First-principles data

Compound & Symmetry & Case & Functional & Calculated lowest direct bandgap [eV] \\
\hline
TiSi$_{2}$C$_{3}$ & P3m1 & - & HSE06 & 2.063 \\
Ga$_{2}$Al$_{2}$BAs$_{5}$(11$\bar{2}$0) surface & R3m & 5.8 Å thick layer & r²SCAN & 0.234 \\